Computed values

DFT (r2SCAN) run on pyrochlore Er2Ti2O7, (331) face finished: surface energy per unit area = 1.32 J m⁻²
DFT (r2SCAN) run on MnPdSb6 in C2/m finished: V/N = 26.9 Å3/atom
DFT (r2SCAN) run on Ca6Ag2Al in Immm, (011) face finished: surface energy per unit area = 0.65 J m⁻²
DFT (r2SCAN) run on Ba5Ir4VO18 in P1 finished: shear modulus of elasticity = 19 GPa, elastic modulus (E) = 50 GPa
DFT (r2SCAN) run on Ta3V3C in Fd-3m finished: bulk elastic modulus = 229 GPa
DFT-PBEsol run on Sc3Hf5N8 in R-3m finished: V/N = 11.3 Å3/atom
DFT (r2SCAN) run on Sc4SeS4 in C2/m finished: V/N = 20.3 Å3/atom
DFT (r2SCAN) run on Mo3Re2C in P4132, (211) surface finished: surface energy per unit area = 2.96 J m⁻²
r2SCAN+rVV10 run on Ba2Cd in I4/mmm, (107) face finished: surface energy per unit area = 0.46 J m⁻²
hybrid DFT (HSE06) run on Cs3ScSe3 in P21/c finished: computed smallest direct band-gap energy Eg,dir = 3.36 eV, computed fundamental gap including spin–orbit effects = 3.20 eV
rev-vdW-DF2 run on RbInTe in Cmcm finished: magnetization M = 0.00 Bohr magnetons per atom
DFT (r2SCAN) run on MnCo2 in P-3m1, point defect O_{i} finished: Eb of one added O atom = 0.81 eV, partial atomic volume of a single added O atom = 11.6 Å^3, net spin moment change of the simulation cell after inserting one oxygen atom = 1.26 Bohr magnetons